Calculated properties

Task: estimate the hybrid DFT (HSE06) result for Mg3ZnS4 [P-43m].
Answer: calculated band gap 4.12 eV

Q: What does MACE-MPA-0 (machine-learned potential) give for WPdNi2Ge2 [P4mm]?
A: The elastic constant C11 is 184.6 GPa, the elastic constant C12 is 188.6 GPa, the elastic constant C13 is 157.1 GPa, the elastic constant C33 is 266.2 GPa and the elastic constant C44 is 47.85 GPa.

Q: What does PBEsol+D3 give for RbBeP [P63/mmc]?
A: The elastic constant C33 is 85.57 GPa, the elastic constant C44 is 20.01 GPa, the Poisson's ratio (Hill average) is 0.202, the longitudinal speed of sound in a polycrystal is 5.304 km/s, the transverse speed of sound in a polycrystal is 3.241 km/s and the elastic Debye temperature is 383.2 K.

Q: What does PET-OMat-S (machine-learned potential) give for SrCuSn2Ge [I4mm]?
A: The shear modulus (Hill average) is 14.31 GPa, the Young's modulus (Hill average) is 39.27 GPa, the elastic constant C11 is 62.82 GPa, the elastic constant C12 is 51.54 GPa, the elastic constant C13 is 38.17 GPa and the elastic constant C33 is 79.76 GPa.

Q: What does vdW-DF2 give for CdGa4Sb4S [R3m] (+1.6% [11-20] uniaxial strain)?
A: The volume is 32.3 Å³ per atom.

Task: estimate the evGW0@PBEsol result for C2Cl4N3P [Cmcm].
Answer: calculated band gap 6.34 eV

Q: What does DFT (PBEsol) give for Ca2Au2Cu3 [C2/m] (+1.2% [001] uniaxial strain)?
A: The density of states within about 0.2 eV of the Fermi level is 0.317 states/eV per atom, the energy relative to the unstrained cell is 0.503 meV/atom and the uniaxial stress, positive in tension is 0.777 GPa.

Q: What does DFT (r2SCAN) give for Na3AsSe3 [R3c]?
A: The formation energy is -0.95 eV per atom.

Q: What does PET-OMat-S (machine-learned potential) give for ordered In0.75Ga0.25P [Amm2] (under biaxial strain of +2.25% in the (001) plane)?
A: The energy relative to the unstrained cell is 6.821 meV/atom and the mean in-plane stress, positive in tension is 1.906 GPa.

Q: What does r2SCAN+D4 give for C14H12F4I2N2 [P21/c] (remark: doubtful: it includes the strain energy of another functional's geometry)?
A: The formation energy is -0.30 eV per atom.

Q: What does SG4 give for Zr4GaCdC2 [P-6m2]?
A: The volume is 17.2 Å³ per atom.

Q: What does r2SCAN+D3(BJ) give for Al5Sb3As2 [C2]?
A: The hole mass (harmonic mean over directions) is 0.275 m_e.